r²SCAN run on amorphous In-Ga-Zn oxide (In:Ga:Zn = 1:4:1), In atom (neighbours O at 2.09, 2.12, 2.19, 2.21 and 2.21 Å; nearest metal Ga at 3.03 Å; 4.35 Å from the defect) at an O vacancy (charge +1; the missing O was bonded to 2 Ga and 1 Zn; nearest metals Ga at 1.8 Å, Ga at 1.9 Å, Zn at 2.2 Å, Zn at 3.6 Å and Zn at 3.7 Å) (remark: not checked against measurements; a learned potential made the glass; this method's Ga and In couplings were 30 to 70% too small in two measured radicals; the isotropic part lacks core polarization; this form is never the stable one in HSE06) finished: ¹¹⁵In hyperfine tensor average (Axx + Ayy + Azz)/3 = 104 MHz, ¹¹⁵In hyperfine interaction along the principal axis of weakest coupling = 103 MHz, intermediate-magnitude principal value of the ¹¹⁵In hyperfine tensor = 103 MHz, principal value of A(¹¹⁵In) with the largest magnitude = 107 MHz
one-shot HSE06 on r²SCAN+rVV10 orbitals and geometries run on free-standing (010) slab of polar orthorhombic (Pca21) HfO2 with 6 cation layers, polar axis [001], Cl-substituted surfaces, 1 O per 26 Å² on each face exchanged for 2 Cl apiece (remark: this method missed its lab check; the k-mesh can miss a band edge) finished: ionization energy (IE) from the bulk VBM to the mean vacuum level of the two faces = 9.67 eV
RPBE//rev-vdW-DF2 run on reaction W(Cp)* + O* → W* + cyclo[CH(O)CHCHCHCH]* on W(110) (remark: this method puts whole depositions too far uphill) finished: reaction energy at infinite separation of the adsorbed species = 2.09 eV
PBE0-D3(BJ) on r²SCAN+rVV10 geometries run on organosilicate glass (SiCOH) with CH2 as a quarter of its bridges (modelled as Si32C16O48H32), one Xe atom, at one cell's bottleneck, in a ring of 8 Si, 1 C and 7 O atoms, centred 1.81 Å from the nearest atom of the undisturbed glass, closest contact Xe to H 2.71 Å (remark: not checked against measurements; the glass is a bond-switching model) finished: permeation barrier (highest point on the lowest-barrier path through the glass, relative to the free gas) = 1.08 eV, ETS − E_min for diffusion (TS: highest point of the easiest path through the glass, min: lowest-energy site) = 1.47 eV
CCSD(T)//ωB97X-D3(BJ) run on dissociative electron attachment to gas-phase ScF2 yielding F⁻ and ScF (remark: not checked against measurements) finished: 0 K thermochemical threshold energy = 3.09 eV
r²SCAN+rVV10 run on isolated slab with 12 metal-atom layers built from bulk non-polar Pbcn Hf0.5Zr0.5O2 in the (101) orientation, indexing cell: 4.9 × 5.7 × 5.2 Å, cation order: alternating Hf/Zr planes, adsorbates: none (remark: not checked against measurements) finished: mean M–(μ_2-O) bond distance on the face with the lower vacuum energy level = 2.02 Å, average Bader charge QB of oxygen with 2 neighbouring cations at the face where the vacuum level is lower = -1.26 e, mean M–(μ_3-O) bond distance on the face with the lower vacuum energy level = 2.13 Å, average Bader charge QB of oxygen with 3 neighbouring cations at the face where the vacuum level is lower = -1.32 e
harmonic transition-state theory on r²SCAN+rVV10//rev-vdW-DF2 run on reaction Mo((CH3)3CN)2Cl2* → Mo((CH3)3CN)Cl2* + (CH3)3CN* on Mo(110) (remark: the same calculation in rev-vdW-DF2 missed its lab check on barriers; the barrier may be far too high, as the path may not begin at the reactant's lowest pose; it probably has a faster way to split; further bonds break past the saddle) finished: log10 of the forward rate constant in s⁻¹ at 200 °C = 6.7, log10 of the forward rate constant in s⁻¹ at 300 °C = 7.6, log10 of the forward rate constant in s⁻¹ at 400 °C = 8.2, log10 γ at 300 °C, γ = reaction probability per gas-surface collision = 0.0
r²SCAN+rVV10//rev-vdW-DF2 run on BHOC(CF3)(CHC(CF3)(O)) adsorbed on the Rh (111) facet (remark: the same calculation in rev-vdW-DF2 missed its lab check; the slab's lower magnetic state isn't used) finished: formation energy with gas-phase BH3, H2O, CH4, HF and H2 molecules as reference = 5.75 eV
r²SCAN run on a Ga vacancy with added 3 H near the interface of amorphous Al2O3 on amorphous InGaZnO4, 0.4 Å into the amorphous InGaZnO4 from interface 1 (remark: one site in one model; includes a wider rearrangement of the stack; the same calculation in HSE06 missed its lab check) finished: trap energy ET − EV for the +4/0 transition, with respect to the a-InGaZnO4 valence band = 0.41 eV
HSE06 run on fluorine incorporated in place of oxygen in the amorphous InGaZnO4 network, on the oxygen site formerly bound to zinc at 1.97 Å, gallium at 2.01 Å and indium at 2.11 and 2.54 Å, Fermi energy at the conduction band edge, with respect to ½F2 and ½O2 (remark: a learned potential made the glass; not checked against measurements; one site in one model) finished: formation energy in charge state +1 = -1.10 eV
optB88-vdW//rev-vdW-DF2 run on SiCH3(ads) on the mixed Mo–Si termination of tetragonal MoSi2(110) (remark: the same calculation in rev-vdW-DF2 missed its lab check) finished: ΔEf (vs. CH4(g), SiH4(g), H2(g)) = -0.45 eV
r²SCAN+rVV10 run on parallel-plate capacitor of wurtzite-type AlN(0001) with both W(110) plates grounded, 6 cation layers, mismatch taken up by straining the bcc W, abrupt interfaces, no domain walls (remark: not checked against measurements; the film is so thin that its interfaces distort its middle) finished: through-thickness electric field in the film (positive along P, negative against it) = 7.1 MV/cm